Computed values

According to DFT-PBEsol, LaAuZn3 (I4mm) has a lowest optical phonon frequency at Γ (imaginary shown as negative) of 59.84 cm-1.